Computed values

β-Si3N4 (P63/m), (0001) surface, 4.4 Å film by r2SCAN+D3(BJ) => EA 4.46 eV; vs expt.: Si3N4 (amorphous): electron affinity = 2 eV
FeAsCl (#31), (010)-oriented surface, film 11.4 angstroms in thickness by GGA-PBEsol (remark: doubtful) => E_surf 1.80 J m⁻²
Cr23C6-type Co23B6, Ni_Co center (next to 4 Co), sublattice concentration 1/23 by GGA-PBEsol => lattice parameter along the a axis 10.27 angstrom, average of the 4 shortest interatomic distances from the doping site 2.308 angstrom, per-atom volume change ΔV/V_0 0.069 %
anti-PbCl2-type rubidium sulphide, (010)-oriented surface, film 7.6 angstroms in thickness by SCAN => valence band maximum below the vacuum level 2.87 eV
hafnium titanium sulfide (Hf2TiS6) (#12) by PBE+D3(BJ) => computed minimum direct band gap 0.438 eV
γ-titanium aluminide, (110)-oriented surface, film 6.0 angstroms in thickness by PET-OMAD-S (machine-learned potential) => E_surf 1.82 J m⁻²
MgZnO2 (C2/m) by SevenNet-0 (machine-learned potential) => mean atomic volume 9.9 Å^3/atom
intermetallic AuCuSn2 (#146) by TPSS => density of states N(E) averaged over approximately E_F ± 0.4 eV 0.350 states/eV per atom
HfTi2Si3C6 (Cm) by GGA-PBE => highest Γ-point phonon frequency of the simulation cell 746.0 cm^-1, mixing enthalpy with respect to R3m HfSiC2 and R3m TiSiC2 -3.957 meV per atom
AlB3As4 (#215) by HSE03 => computed bandgap 1.32 eV
SiSn (R3m), Ga substituting for Si (next to 3 Si and 1 Sn), 25% Ga by GGA-PBEsol => lattice parameter along the a axis 4.199 angstrom, c 42.66 angstrom, average of the 4 shortest interatomic distances from the doping site 2.530 angstrom, per-atom volume change ΔV/V_0 1.286 %
InGaSe2 (P3m1), Ge substituting for Ga (site 4 of 4), 8.33% Ge by PBE+D3(BJ) (remark: doubtful) => M_tot per cell 0.251 Bohr magnetons, largest atomic spin magnetic moment 0.041 Bohr magnetons